Simulation summary

the reaction NbHCp2* → NbH(Cp)* + (Cp)* on Si-terminated NbSi2(10-12) was studied in rev-vdW-DF2 (remark: the barrier may be far too high, as the path may not begin at the reactant's lowest pose; the saddle is mainly another motion than the bond's breaking), where its TS Nb···C distance (bond cleavage) equals 2.59 Å, its absolute value of the transition-state imaginary frequency, frozen slab equals 45 cm^-1, its net adsorbate charge at the transition state from Bader analysis equals -0.17 e and its ZPE correction to E_a,fwd equals -0.10 eV.